Simulation summary

asymmetric 21.8° grain boundary (1 -5 3)/(1 -17 5) (Σ21) in L12 Al3Sc by r2SCAN meta-GGA => maximum interstitial hole radius, hole centre to nearest atom centre 2.39 Å
Σ9 (111)/(-1-15)[1-10] asymmetric tilt grain boundary in bcc Nb by r2SCAN meta-GGA (remark: may depend on the cell's size) => distance from the center of the largest interstitial hole to the nearest nucleus 2.14 Å
Σ13 (320)[001] symmetric tilt grain boundary in rutile TiO2 by r2SCAN meta-GGA (remark: may depend on the cell's size) => distance from the center of the largest interstitial hole to the nearest nucleus 2.35 Å
the (10-14) twin boundary in WC-type TaN by r2SCAN meta-GGA (remark: a lower structure may exist) => distance from the center of the largest interstitial hole to the nearest nucleus 2.05 Å
Σ41 (910)[001] symmetric tilt grain boundary in fcc Rh by r2SCAN meta-GGA => distance from the center of the largest interstitial hole to the nearest nucleus 2.32 Å
Σ3 (11-1)/(-1-15) ATGB with a [1-10] tilt axis in bcc-Ta by r2SCAN meta-GGA => distance from the center of the largest interstitial hole to the nearest nucleus 2.01 Å
asymmetric 88° grain boundary (0 -1 1)/(2 3 -1) in δ-Ni2Si by r2SCAN meta-GGA => maximum interstitial hole radius, hole centre to nearest atom centre 1.80 Å
asymmetric 50.1° grain boundary (2 -3 0)/(-2 8 -7) (Σ39) in CsCl-type RuAl by r2SCAN meta-GGA => maximum interstitial hole radius, hole centre to nearest atom centre 2.15 Å
Σ27 (115)[1-10] symmetric tilt grain boundary in CsCl-type IrAl by r2SCAN meta-GGA => distance from the center of the largest interstitial hole to the nearest nucleus 2.13 Å
Σ3 (11 11 -4)/(1 1 16) ATGB with a [1-10] tilt axis in bcc-W by r2SCAN meta-GGA => distance from the center of the largest interstitial hole to the nearest nucleus 2.16 Å
antiphase boundary on (0 1 1) with displacement vector 1/2[1 0 0] in fluorite AuAl2 by r2SCAN meta-GGA => maximum interstitial hole radius, hole centre to nearest atom centre 2.61 Å
the Σ33 (225)[1-10] symmetric tilt grain boundary in fcc Al by r2SCAN meta-GGA (remark: a lower structure may exist; may depend on the cell's size) => distance from the center of the largest interstitial hole to the nearest nucleus 2.14 Å
Σ41 (443)[1-10] symmetric tilt grain boundary in diamond-cubic Si by r2SCAN meta-GGA => distance from the center of the largest interstitial hole to the nearest nucleus 2.73 Å
Σ39 (752)[-111] symmetric tilt grain boundary in fcc Ir by r2SCAN meta-GGA => distance from the center of the largest interstitial hole to the nearest nucleus 2.31 Å
(105)[010] symmetric tilt GB in C11b-structured MoSi2 by r2SCAN meta-GGA => distance from the center of the largest interstitial hole to the nearest nucleus 2.10 Å
Σ25(430)[001] symmetric tilt GB in fcc Cu by r2SCAN meta-GGA (remark: may depend on the cell's size) => distance from the center of the largest interstitial hole to the nearest nucleus 2.05 Å
asymmetric 50.1° grain boundary (2 -3 0)/(-2 8 -7) (Σ39) in L12 Ni3Si by r2SCAN meta-GGA => maximum interstitial hole radius, hole centre to nearest atom centre 1.96 Å
Σ5 (001) twist grain boundary in rock-salt TiN by r2SCAN meta-GGA => distance from the center of the largest interstitial hole to the nearest nucleus 2.26 Å
Σ51 (551)[1-10] symmetric tilt grain boundary in CsCl-type RhAl by r2SCAN meta-GGA => distance from the center of the largest interstitial hole to the nearest nucleus 2.20 Å
Σ37 (610)[001] symmetric tilt grain boundary in fcc Au by r2SCAN meta-GGA (remark: a lower structure may exist) => distance from the center of the largest interstitial hole to the nearest nucleus 2.29 Å
the asymmetric 51.7° grain boundary (6 -8 5)/(2 0 -1) (Σ25) in bcc Mo by r2SCAN meta-GGA => maximum interstitial hole radius, hole centre to nearest atom centre 2.20 Å
the Σ17 (530)[001] symmetric tilt grain boundary in fcc Ag by r2SCAN meta-GGA => distance from the center of the largest interstitial hole to the nearest nucleus 2.24 Å
twin boundary on (43-74) in hcp Ru by r2SCAN meta-GGA (remark: a lower structure may exist; may depend on the cell's size) => distance from the center of the largest interstitial hole to the nearest nucleus 2.03 Å
(1 0 11)[010] symmetric tilt GB in C11b-structured WSi2 by r2SCAN meta-GGA => distance from the center of the largest interstitial hole to the nearest nucleus 2.12 Å